First-principles data

| Formula | Space group | Case | Theory | Remark | Result |
|---|---|---|---|---|---|
| CaPbTeO6 | P312 | - | PBEsol | - | ε(0) 11.2 |
| IrCoRhAl4 | Amm2 | +2% biaxial strain parallel to (001), zero out-of-plane strain | optB86b-vdW | - | computed band gap 0.00 eV |
| Ni2MnTaO6 | R3 | - | PBEsol | - | density of states N(E) averaged over approximately EF ± 0.2 eV 0.352 states/eV per atom; spin polarization near the Fermi level 94.36 %; max. atomic spin moment ms 3.229 μ_B |
| W3Se4Te2 | P3m1 | at 3 GPa | MN15 | - | computed minimum direct band gap 2.539 eV |
| C10H10Cl4N2Pt | C2/m | P = 3 GPa | LDA | doubtful | harmonic mean of the directional hole effective masses 3.556 m_e |
| C4N5Se3 | P-1 | +2% biaxial strain in the (001) plane | MS1 | doubtful: the average over energy may be far from the value at the Fermi level itself, and can even change the other way | density of states N(E) averaged over approximately EF ± 0.4 eV 0.194 states/eV per atom |
| ZrPt7 | Fm-3m | - | v2-sregTM | - | density of states N(E) averaged over approximately EF ± 0.2 eV 0.994 states/eV per atom |
| C15 PuNi2 | Fd-3m | - | LDA (VWN) | - | net magnetic moment μ 1.68 Bohr magnetons per atom |
| C6Br6 | P21/c | - | PET-OMat-S+D3(BJ) (machine-learned potential) | - | volume per atom 21.8 Å^3/atom |
| Ag2CuIn2 | C2/m | - | PET-OMat-S (machine-learned potential) | without LO-TO splitting | highest-frequency Γ mode without LO–TO splitting 143 cm^-1 |
| KInTe | Cmcm | - | PBEsol | without LO-TO splitting | highest-frequency Γ mode without LO–TO splitting 177 cm^-1 |
| MnFe | P-6m2 | P-6m2 order with 56% unlike pairs | HISS | - | density of states N(E) averaged over approximately EF ± 0.2 eV 0.588 states/eV per atom |
| HfTiTl4Al6 | I-42m | - | PBEsol | - | volume per atom 20.2 Å^3/atom |
| NbPt7 | Fm-3m | - | r2SCAN | - | formation energy per atom -0.31 eV atom⁻¹ |
| K2TiN2 | P-3m1 | - | HSE06 | - | computed band gap 0.00 eV |
| IrCuMgGa | I-4m2 | - | PET-MAD-S 1.6 (machine-learned potential) | - | elastic constant C44 89.97 GPa; νH 0.342; vL (polycrystal) 4.478 km s⁻¹; shear sound speed (polycrystalline) 2.192 km s⁻¹; Debye characteristic temperature from elastic data 304.3 K |